At the r2SCAN+rVV10 level, tetrakis(dimethylamido)hafnium adsorbed on a full inhibitor layer of pinacolborane (bound by HBpin + H* → BC6H12O2* + H2; 3.3 per nm²), less one molecule per cell, on non-crystalline HfO2 with 6.7 surface OH groups per square nanometer (1.19 nm² cell) (remark: not checked against measurements; one patch of a glass that a learned potential made) shows an E_ads of the molecule (negative = bound) of -0.92 eV.